Simulation summary

crystal; space group; system; functional; energy relative to the unstrained cell [meV/atom]; mean in-plane stress, positive in tension [GPa]
NaInSe2; P-3m1; -3% biaxial strain in the (0001) plane, other dimensions held; DFT (r2SCAN); 18.32; -4.324